Task: estimate the PBEsol+DMFT result for TlMnAsI$_{6}$ (P312).
Answer: highest long-lived on-site d-electron moment in the paramagnetic (PM) phase 4.842 Bohr magnetons and largest unscreened (instantaneous) d-shell local moment 4.858 Bohr magnetons

Q: What does PBEsol+DMFT give for Ni-site Ga (Ga$_{Ni}$) (site 2 of 3) in Ba$_{6}$Ni$_{5}$O$_{15}$ (R32) (1 out of 5)?
A: The highest long-lived on-site d-electron moment in the paramagnetic (PM) phase is 0.525 Bohr magnetons and the largest unscreened (instantaneous) d-shell local moment is 1.254 Bohr magnetons.